Simulation summary

When rhombohedral Sc2CF2 (R-3m) is calculated with SevenNet-l3i5+D3(BJ) (machine-learned potential) (remark: without LO-TO splitting), the ω_max(Γ) is 514 cm^-1.
When orthorhombic Rb2PtTe2 (Immm) is calculated with HSE06, the theoretical minimum direct band gap is 2.262 eV.